Calculated properties

amorphous Al2O3 with 7.2 OH per nm², reaction O-[C3H9Si]* + MoO2(acac)2 → O-MoO(acac)2(O[C3H9Si])* (MoO2(acac)2 = bis(acetylacetonato)dioxomolybdenum) at a full inhibitor layer of (dimethylamino)trimethylsilane (bound by SiMe3(NMe2) + H* → SiC3H9* + C2H7N; 2.7 per nm²), less one molecule per cell,, 1.11 nm² cell, gas at 10 Pa
functional: transition-state theory on HSE06-D3(BJ)//r²SCAN+rVV10
remark: not checked against measurements; an unconfirmed saddle; crowded by its periodic images; one patch of a glass that a learned potential made; the slab has a lower form; with estimated vibrations
log₁₀ of the net reaction rate per surface site (s⁻¹) at 150 °C, side reactions ignored: -21.7
log₁₀ of the net reaction rate per surface site (s⁻¹) at 250 °C, side reactions ignored: -16.4
log₁₀ of the net reaction rate per surface site (s⁻¹) at 350 °C, side reactions ignored: -14.3

bare TiN(100), reaction [C4H7O2]* + Mo(CO)6 → [C4H7O2]Mo(CO)5* + CO at a full inhibitor layer of butanoic acid (bound by nPrCOOH → C4H7O2* + ½ H2; 5.6 per nm²), 1.78 nm² cell, gas at 10 Pa
functional: transition-state theory on r²SCAN+rVV10
remark: not checked against measurements; from a constrained structure, not a true saddle; the final products' energy is unknown; with estimated vibrations
log₁₀ of the net reaction rate per surface site (s⁻¹) at 150 °C, side reactions ignored: -67.6
log₁₀ of the net reaction rate per surface site (s⁻¹) at 250 °C, side reactions ignored: -55.0
log₁₀ of the net reaction rate per surface site (s⁻¹) at 350 °C, side reactions ignored: -46.5

(2×1) oxygen-covered W(110) surface (½ ML in threefold sites), reaction [C4H9S]* + Hf(NMe2)4 → NMe2* + [C4H9S]Hf(NMe2)3 (Hf(NMe2)4 = tetrakis(dimethylamido)hafnium) at a full inhibitor layer of butanethiol (bound by BuSH → C4H9S* + ½ H2; 5.3 per nm²), surface cell area 1.70 nm², p = 10 Pa
functional: transition-state theory on optB88-vdW//r²SCAN+rVV10
remark: not checked against measurements; an inhibitor lifts off the surface, over an unknown barrier; from a constrained structure, not a true saddle; the final products' energy is unknown; with estimated vibrations
log₁₀ of the net reaction rate per surface site (s⁻¹) at 150 °C, side reactions ignored: -68.7
log₁₀ of the net reaction rate per surface site (s⁻¹) at 250 °C, side reactions ignored: -56.9
log₁₀ of the net reaction rate per surface site (s⁻¹) at 350 °C, side reactions ignored: -48.9

clean Co(0001), reaction CoCp(CO)2 → Co(CO)2* + C5H5* (CoCp(CO)2 = dicarbonyl(cyclopentadienyl)cobalt) at a full inhibitor layer of (dimethylamino)trimethylsilane (bound by SiMe3(NMe2) → SiC5H14N* + ½ H2; 2.0 per nm²), less one molecule per cell,, surface cell area 1.47 nm², p = 10 Pa
functional: transition-state theory on rev-vdW-DF2//r²SCAN+rVV10
remark: not checked against measurements; from a constrained structure, not a true saddle; other bonds change too; the product can fall back, so it assumes a further step that takes 1 s; with estimated vibrations
log₁₀ of the net reaction rate per surface site (s⁻¹) at 150 °C, side reactions ignored: -2.2
log₁₀ of the net reaction rate per surface site (s⁻¹) at 250 °C, side reactions ignored: -1.7
log₁₀ of the net reaction rate per surface site (s⁻¹) at 350 °C, side reactions ignored: -1.3

(2×1) oxygen-covered Mo(110) surface (½ ML in threefold sites), reaction [C6H5N]H* + Ru(EtCp)2 → [C6H5N]Ru(EtCp)* + EtCpH (Ru(EtCp)2 = bis(ethylcyclopentadienyl)ruthenium) at a full inhibitor layer of aniline (bound by aniline → C6H6N* + ½ H2; 3.9 per nm²), surface cell area 1.82 nm², p = 10 Pa
functional: transition-state theory on rev-vdW-DF2//r²SCAN+rVV10
remark: not checked against measurements; from a constrained structure, not a true saddle; the final products' energy is unknown; with estimated vibrations
log₁₀ of the net reaction rate per surface site (s⁻¹) at 150 °C, side reactions ignored: -63.8
log₁₀ of the net reaction rate per surface site (s⁻¹) at 250 °C, side reactions ignored: -51.8
log₁₀ of the net reaction rate per surface site (s⁻¹) at 350 °C, side reactions ignored: -43.6

a-HfO2 slab with 6.7 surface OH per nm², reaction O-[C4H12NSi]* + HfCp(OMe)3 → O-Hf(C5H5)(OMe)2* + [C4H12NSi]OMe (HfCp(OMe)3 = (cyclopentadienyl)trimethoxohafnium) at a full inhibitor layer of bis(dimethylamino)dimethylsilane (bound by SiMe2(NMe2)2 + H* → SiC4H12N* + C2H7N; 1.7 per nm²), surface cell area 1.19 nm², p = 10 Pa
functional: transition-state theory on HSE06-D3(BJ)//r²SCAN+rVV10
remark: not checked against measurements; a higher saddle may lie on the way; no saddle was found; one patch of a glass that a learned potential made; the products lie above the transition state; with estimated vibrations
log₁₀ of the net reaction rate per surface site (s⁻¹) at 150 °C, side reactions ignored: -6.1
log₁₀ of the net reaction rate per surface site (s⁻¹) at 250 °C, side reactions ignored: -6.1
log₁₀ of the net reaction rate per surface site (s⁻¹) at 350 °C, side reactions ignored: -6.0

Cu2O(100) with 5.6 bridging OH per nm² (a model of copper's native oxide), carrying the product of Ru(C6H6)(chd) → C12H13Ru* + H* (by C-H scission, and then H2O leaves to the gas, taking the surface's OH with it), reaction Ru(chd)(C6H5)* + H2 → RuH(C6H5)(chd·H)*, 1.43 nm² cell, gas at 10 Pa
functional: transition-state theory on optB88-vdW//r²SCAN+rVV10
remark: not checked against measurements; a barrierless path may exist; a lower path may exist; the precursor's own reaction is doubtful; the product can fall back, so it assumes a further step that takes 1 s; with estimated vibrations
log₁₀ of the net reaction rate per surface site (s⁻¹) at 150 °C, side reactions ignored: -14.2
log₁₀ of the net reaction rate per surface site (s⁻¹) at 250 °C, side reactions ignored: -10.7
log₁₀ of the net reaction rate per surface site (s⁻¹) at 350 °C, side reactions ignored: -8.7
log₁₀ of the net reaction rate per surface site (s⁻¹) at 450 °C, side reactions ignored: -8.6

methylated amorphous SiO2 with 2.8 Si-CH3/nm² and 1.4 OH/nm² (model of SiOCH), reaction O-H* + Ru(EtCp)(NC4H4) → O-Ru(NC4H4)* + EtCpH (Ru(EtCp)(NC4H4) = (ethylcyclopentadienyl)(pyrrolyl)ruthenium), surface cell area 1.45 nm², p = 10 Pa
functional: transition-state theory on r²SCAN+rVV10
remark: this method missed its lab check on sticking probabilities; a lower path may exist; one patch of a glass that a learned potential made; the product can fall back, so it assumes a further step that takes 1 s; the slab may have a lower form
log₁₀ of the net reaction rate per surface site (s⁻¹) at 150 °C, side reactions ignored: -20.6
log₁₀ of the net reaction rate per surface site (s⁻¹) at 250 °C, side reactions ignored: -17.6
log₁₀ of the net reaction rate per surface site (s⁻¹) at 350 °C, side reactions ignored: -14.2
log₁₀ of the net reaction rate per surface site (s⁻¹) at 450 °C, side reactions ignored: -11.8

AlN(0001), with NH2 on three in four of the top Al atoms and NH3 on the rest, carrying the product of N-H* + Ru(dmpd)2 → N-Ru(dmpd)* + Hdmpd, reaction Ru(dmpd)* + H2 → RuH* + Hdmpd, surface cell area 1.00 nm², p = 10 Pa
functional: transition-state theory on HSE06-D3(BJ)//r²SCAN+rVV10
remark: not checked against measurements; a structure isn't fully relaxed; the polar slab has an unscreened field; the precursor's own reaction is doubtful; the product can fall back, so it assumes a further step that takes 1 s; the reference surface relaxed to a lower form; the saddle may be that of another motion
log₁₀ of the net reaction rate per surface site (s⁻¹) at 150 °C, side reactions ignored: -15.4
log₁₀ of the net reaction rate per surface site (s⁻¹) at 250 °C, side reactions ignored: -14.3
log₁₀ of the net reaction rate per surface site (s⁻¹) at 350 °C, side reactions ignored: -12.5
log₁₀ of the net reaction rate per surface site (s⁻¹) at 450 °C, side reactions ignored: -9.5

amorphous TiO2 with 4.1 OH per nm², carrying the product of O-H* + MoO2Br2 → O-MoO2Br* + HBr, reaction MoO2Br* + H2 → MoHOBr(OH)*, surface cell area 1.46 nm², p = 10 Pa
functional: transition-state theory on rev-vdW-DF2//r²SCAN+rVV10
remark: not checked against measurements; one patch of a glass that a learned potential made; the precursor's own reaction is doubtful; the product can fall back, so it assumes a further step that takes 1 s; with estimated vibrations
log₁₀ of the net reaction rate per surface site (s⁻¹) at 150 °C, side reactions ignored: -16.1
log₁₀ of the net reaction rate per surface site (s⁻¹) at 250 °C, side reactions ignored: -13.8
log₁₀ of the net reaction rate per surface site (s⁻¹) at 350 °C, side reactions ignored: -13.5
log₁₀ of the net reaction rate per surface site (s⁻¹) at 450 °C, side reactions ignored: -13.3

clean Cu(111), reaction [C4H9S]* + Co(CO)3(NO) → [C4H9S]Co(CO)2(NO)* + CO at a full inhibitor layer of butanethiol (bound by BuSH → C4H9S* + ½ H2; 6.1 per nm²), less one molecule per cell,, surface cell area 1.48 nm², p = 10 Pa
functional: transition-state theory on r²SCAN+rVV10
remark: not checked against measurements; the top may be a constrained point on the way into the layer; with estimated vibrations
log₁₀ of the net reaction rate per surface site (s⁻¹) at 150 °C, side reactions ignored: -7.4
log₁₀ of the net reaction rate per surface site (s⁻¹) at 250 °C, side reactions ignored: -6.1
log₁₀ of the net reaction rate per surface site (s⁻¹) at 350 °C, side reactions ignored: -5.1

hydroxylated monoclinic ZrO2(-111), with 4.5 bridging OH per nm², carrying the product of O-H* + Ru(dmpd)2 → O-Ru(dmpd)* + Hdmpd, reaction Ru(dmpd)* + H2 → RuH(dmpd)* + H* (with that H on an atom that held the fragment), 1.33 nm² cell, gas at 10 Pa
functional: transition-state theory on r²SCAN+rVV10
remark: not checked against measurements; includes a rearrangement of the surface; the precursor's own reaction is doubtful; the product can fall back, so it assumes a further step that takes 1 s
log₁₀ of the net reaction rate per surface site (s⁻¹) at 150 °C, side reactions ignored: -6.9
log₁₀ of the net reaction rate per surface site (s⁻¹) at 250 °C, side reactions ignored: -7.6
log₁₀ of the net reaction rate per surface site (s⁻¹) at 350 °C, side reactions ignored: -8.0
log₁₀ of the net reaction rate per surface site (s⁻¹) at 450 °C, side reactions ignored: -8.4

Mo native oxide, modeled as a-MoO3 with 4.1 OH/nm², reaction O-H* + Ru(EtCp)2 → O-Ru(EtCp)* + EtCpH (Ru(EtCp)2 = bis(ethylcyclopentadienyl)ruthenium) at a full inhibitor layer of pyridine (bound by pyridine → C5H4N* + H*; 2.0 per nm²), surface cell area 1.46 nm², p = 10 Pa
functional: transition-state theory on r²SCAN+rVV10
remark: not checked against measurements; a higher saddle may lie on the way; a structure isn't fully relaxed; no saddle was found; one patch of a glass that a learned potential made; the products lie above the transition state; with estimated vibrations
log₁₀ of the net reaction rate per surface site (s⁻¹) at 150 °C, side reactions ignored: -10.9
log₁₀ of the net reaction rate per surface site (s⁻¹) at 250 °C, side reactions ignored: -8.0
log₁₀ of the net reaction rate per surface site (s⁻¹) at 350 °C, side reactions ignored: -6.0

amorphous Si3N4 with 4.3 NH2 and 4.3 NH per nm², carrying the product of CoCp(CO)2 → Co(C5H5)(CO)* + CO, reaction Co(C5H5)(CO)* + H2 → CoH(C5H5)(CO)* + H* (with that H on an atom that held the fragment), surface cell area 1.16 nm², p = 10 Pa
functional: transition-state theory on optB88-vdW//r²SCAN+rVV10
remark: not checked against measurements; a spin crossing wasn't calculated; from a constrained structure, not a true saddle; its edge-sharing tetrahedra may be unusually reactive; its electronic state is in doubt; one patch of a glass that a learned potential made; other bonds change too; the path runs on past a lower product; the precursor's own reaction is doubtful; the product can fall back, so it assumes a further step that takes 1 s; the slab has a lower form; with estimated vibrations
log₁₀ of the net reaction rate per surface site (s⁻¹) at 150 °C, side reactions ignored: -13.4
log₁₀ of the net reaction rate per surface site (s⁻¹) at 250 °C, side reactions ignored: -12.9
log₁₀ of the net reaction rate per surface site (s⁻¹) at 350 °C, side reactions ignored: -12.5
log₁₀ of the net reaction rate per surface site (s⁻¹) at 450 °C, side reactions ignored: -12.3

clean Ru(0001), reaction Hf(NMe2)4 → C8H23HfN4* + H* (by C-H scission; Hf(NMe2)4 = tetrakis(dimethylamido)hafnium) at a full inhibitor layer of octylphosphonic acid (bound by OctPO3H2 → PC8H18O3* + ½ H2; 5.7 per nm²), surface cell area 1.57 nm², p = 10 Pa
functional: transition-state theory on optB88-vdW//r²SCAN+rVV10
remark: not checked against measurements; a structure isn't fully relaxed; a surface atom is drawn up, over an unknown barrier; from a constrained structure, not a true saddle; the final products' energy is unknown; with estimated vibrations
log₁₀ of the net reaction rate per surface site (s⁻¹) at 150 °C, side reactions ignored: -110.1
log₁₀ of the net reaction rate per surface site (s⁻¹) at 250 °C, side reactions ignored: -90.4
log₁₀ of the net reaction rate per surface site (s⁻¹) at 350 °C, side reactions ignored: -76.9

hydroxylated rutile SnO2 (110) slab with 4.7 terminal OH/nm² and 4.7 bridging OH/nm², reaction O-H* + MoCl5 → O-MoCl4* + HCl at a full inhibitor layer of (dimethylamino)trimethylsilane (bound by SiMe3(NMe2) + H* → SiC3H9* + C2H7N; 2.3 per nm²), surface cell area 1.29 nm², p = 10 Pa
functional: transition-state theory on optB88-vdW//r²SCAN+rVV10
remark: not checked against measurements; a higher saddle may lie on the way; from a constrained structure, not a true saddle; sensitive to the slab's thickness; with estimated vibrations
log₁₀ of the net reaction rate per surface site (s⁻¹) at 250 °C, side reactions ignored: -16.2
log₁₀ of the net reaction rate per surface site (s⁻¹) at 400 °C, side reactions ignored: -12.8
log₁₀ of the net reaction rate per surface site (s⁻¹) at 550 °C, side reactions ignored: -10.5

Si(110), with one H on each top Si atom, reaction Ge2H6 → GeH2(GeH3)* + H* (opening one of the surface's Si-Si bonds), 1.25 nm² cell, gas at 10 Pa
functional: transition-state theory on ωB97M-V//r²SCAN+rVV10
remark: r2SCAN+rVV10 missed its lab check on sticking probabilities; a higher saddle may lie on the way; other bonds change too; the product can fall back, so it assumes a further step that takes 1 s
log₁₀ of the net reaction rate per surface site (s⁻¹) at 150 °C, side reactions ignored: -28.1
log₁₀ of the net reaction rate per surface site (s⁻¹) at 250 °C, side reactions ignored: -22.6
log₁₀ of the net reaction rate per surface site (s⁻¹) at 350 °C, side reactions ignored: -18.9
log₁₀ of the net reaction rate per surface site (s⁻¹) at 450 °C, side reactions ignored: -16.5

w-CoO(0001) with a bridging OH density of 5.7 × 10¹⁴ cm⁻² (Co native oxide model), reaction C4H9S* + H2O → BuSH + OH* at a full inhibitor layer of butanethiol (bound by BuSH + OH* → C4H9S* + H2O; 5.7 per nm²), surface cell area 1.40 nm², p = 10 Pa
functional: transition-state theory on optB88-vdW//r²SCAN+rVV10
remark: r2SCAN+rVV10 missed its lab check on layers' densities and losses; includes a rearrangement of the surface; may be too slow, as its settled product isn't used; this method nearly closes the oxide's gap
log₁₀ of the net reaction rate per surface site (s⁻¹) at 150 °C, side reactions ignored: -10.3
log₁₀ of the net reaction rate per surface site (s⁻¹) at 250 °C, side reactions ignored: -7.0
log₁₀ of the net reaction rate per surface site (s⁻¹) at 350 °C, side reactions ignored: -4.9
log₁₀ of the net reaction rate per surface site (s⁻¹) at 450 °C, side reactions ignored: -3.3

Si0.5Ge0.5(100)-(2×1) with the dangling bond of each dimer atom saturated by one H, reaction RuCp2 → Ru(C5H5)* + C5H5* (RuCp2 = bis(cyclopentadienyl)ruthenium), surface cell area 1.22 nm², p = 10 Pa
functional: transition-state theory on HSE06-D3(BJ)//r²SCAN+rVV10
remark: r2SCAN+rVV10 missed its lab check on sticking probabilities; a lower path may exist; one random arrangement of the alloy; other bonds change too; the product can fall back, so it assumes a further step that takes 1 s; the saddle covers only part of the step; with estimated vibrations
log₁₀ of the net reaction rate per surface site (s⁻¹) at 150 °C, side reactions ignored: -29.2
log₁₀ of the net reaction rate per surface site (s⁻¹) at 250 °C, side reactions ignored: -26.0
log₁₀ of the net reaction rate per surface site (s⁻¹) at 350 °C, side reactions ignored: -23.9
log₁₀ of the net reaction rate per surface site (s⁻¹) at 450 °C, side reactions ignored: -22.3

clean C54-TiSi2(001), reaction Hf(NMe2)4 → C8H23HfN4* + H* (by C-H scission; Hf(NMe2)4 = tetrakis(dimethylamido)hafnium), surface cell area 1.57 nm², p = 10 Pa
functional: transition-state theory on optB88-vdW//r²SCAN+rVV10
remark: r2SCAN+rVV10 missed its lab check on sticking probabilities; assumes that the H is carried off; the slab has a lower form
log₁₀ of the net reaction rate per surface site (s⁻¹) at 150 °C, side reactions ignored: 2.3
log₁₀ of the net reaction rate per surface site (s⁻¹) at 250 °C, side reactions ignored: 3.9

clean NiAl(110), reaction Ru(dmbd)(CO)3 → Ru(dmbd)(CO)2* + CO* (Ru(dmbd)(CO)3 = tricarbonyl(2,3-dimethylbutadiene)ruthenium), surface cell area 0.92 nm², p = 10 Pa
functional: transition-state theory on rev-vdW-DF2//r²SCAN+rVV10
remark: this method missed its lab check on sticking probabilities; a higher saddle may lie on the way; the adsorbed molecule has a nearly broken bond; the product can fall back, so it assumes a further step that takes 1 s
log₁₀ of the net reaction rate per surface site (s⁻¹) at 150 °C, side reactions ignored: 4.2
log₁₀ of the net reaction rate per surface site (s⁻¹) at 250 °C, side reactions ignored: 2.7
log₁₀ of the net reaction rate per surface site (s⁻¹) at 350 °C, side reactions ignored: -0.4
log₁₀ of the net reaction rate per surface site (s⁻¹) at 450 °C, side reactions ignored: -2.6

a-InGaZnO4 slab with 6.9 surface OH per nm², reaction [C6H6N]* + Ru(tmm)(CO)3 → [C6H6N]Ru(tmm)(CO)2* + CO (Ru(tmm)(CO)3 = tricarbonyl(trimethylenemethane)ruthenium) at a full inhibitor layer of aniline (bound by aniline + OH* → C6H6N* + H2O; 4.3 per nm²), surface cell area 1.16 nm², p = 10 Pa
functional: transition-state theory on optB88-vdW//r²SCAN+rVV10
remark: not checked against measurements; from a constrained structure, not a true saddle; one patch of a glass that a learned potential made; the final products' energy is unknown; the slab has a lower form; with estimated vibrations
log₁₀ of the net reaction rate per surface site (s⁻¹) at 150 °C, side reactions ignored: -39.2
log₁₀ of the net reaction rate per surface site (s⁻¹) at 250 °C, side reactions ignored: -31.8
log₁₀ of the net reaction rate per surface site (s⁻¹) at 350 °C, side reactions ignored: -26.8

hydroxylated (0001) face of hexagonal La2O3 at an areal OH density of 10.0 nm⁻², reaction O-H* + Hf(NMe2)4 → O-Hf(NMe2)3* + HNMe2 (Hf(NMe2)4 = tetrakis(dimethylamido)hafnium) at a full inhibitor layer of butanethiol (bound by BuSH + OH* → C4H9S* + H2O; 5.8 per nm²), surface cell area 1.20 nm², p = 10 Pa
functional: transition-state theory on optB88-vdW//r²SCAN+rVV10
remark: not checked against measurements; from a constrained structure, not a true saddle; the final products' energy is unknown; the slab has a lower form; the surface has many forms, and lower ones may exist; with estimated vibrations
log₁₀ of the net reaction rate per surface site (s⁻¹) at 150 °C, side reactions ignored: -137.8
log₁₀ of the net reaction rate per surface site (s⁻¹) at 250 °C, side reactions ignored: -113.0
log₁₀ of the net reaction rate per surface site (s⁻¹) at 350 °C, side reactions ignored: -96.1

amorphous WO3 with 4.1 OH per nm² (a model of tungsten's native oxide), carrying the product of O-H* + RuCpEt(CO)2 → O-Ru(C5H5)(CO)2* + C2H6, reaction Ru(C5H5)(CO)2* + H2 → RuH(CO)2* + CpH, surface cell area 1.46 nm², p = 10 Pa
functional: transition-state theory on r²SCAN+rVV10
remark: not checked against measurements; a lower path may exist; one patch of a glass that a learned potential made; other bonds change too; the precursor's own reaction is doubtful
log₁₀ of the net reaction rate per surface site (s⁻¹) at 150 °C, side reactions ignored: -17.4
log₁₀ of the net reaction rate per surface site (s⁻¹) at 250 °C, side reactions ignored: -13.1
log₁₀ of the net reaction rate per surface site (s⁻¹) at 350 °C, side reactions ignored: -10.2
log₁₀ of the net reaction rate per surface site (s⁻¹) at 450 °C, side reactions ignored: -8.0

bare NiSi(010), in the setting Pnma, whose b is the shortest axis, reaction [C4H9S]* + MoO2Cl2 → Cl* + [C4H9S]MoO2Cl at a full inhibitor layer of butanethiol (bound by BuSH → C4H9S* + H*; 4.4 per nm²), 1.13 nm² cell, gas at 10 Pa
functional: transition-state theory on optB88-vdW//r²SCAN+rVV10
remark: not checked against measurements; from a constrained structure, not a true saddle; the products lie above the transition state; the separated products may be too high; the slab has a lower form; the top is only an upper limit; the top may be a constrained point on the way into the layer; with estimated vibrations
log₁₀ of the net reaction rate per surface site (s⁻¹) at 400 °C, side reactions ignored: 0.7

clean Pt(111), reaction C4H9S* → C4H8 + SH* at a full inhibitor layer of butanethiol (bound by BuSH → C4H9S* + ½ H2; 5.4 per nm²), supercell area of 1.67 nm²
functional: transition-state theory on rev-vdW-DF2//r²SCAN+rVV10
remark: r2SCAN+rVV10 missed its lab check on layers' densities and losses; a higher saddle may lie on the way; the loss may only thin the layer; the reference surface relaxed to a lower form; with estimated vibrations
log₁₀ of the net reaction rate per surface site (s⁻¹) at 150 °C, side reactions ignored: -5.3
log₁₀ of the net reaction rate per surface site (s⁻¹) at 250 °C, side reactions ignored: -1.9
log₁₀ of the net reaction rate per surface site (s⁻¹) at 350 °C, side reactions ignored: 0.5
log₁₀ of the net reaction rate per surface site (s⁻¹) at 450 °C, side reactions ignored: 2.2

amorphous Si2N2O (1.7 NH2/nm², 3.4 OH/nm², 3.4 NH/nm²), reaction O-[C3H9Si]* + Ru(EtCp)2 → O-Ru(EtCp)* + [C3H9Si]EtCp (Ru(EtCp)2 = bis(ethylcyclopentadienyl)ruthenium) at a full inhibitor layer of (dimethylamino)trimethylsilane (bound by SiMe3(NMe2) + H* → SiC3H9* + C2H7N; 2.5 per nm²), less one molecule per cell,, surface cell area 1.18 nm², p = 10 Pa
functional: transition-state theory on rev-vdW-DF2//r²SCAN+rVV10
remark: not checked against measurements; a higher saddle may lie on the way; from a constrained structure, not a true saddle; its edge-sharing tetrahedra may be unusually reactive; one patch of a glass that a learned potential made; the slab has a lower form; with estimated vibrations
log₁₀ of the net reaction rate per surface site (s⁻¹) at 150 °C, side reactions ignored: -41.5
log₁₀ of the net reaction rate per surface site (s⁻¹) at 250 °C, side reactions ignored: -33.9
log₁₀ of the net reaction rate per surface site (s⁻¹) at 350 °C, side reactions ignored: -28.7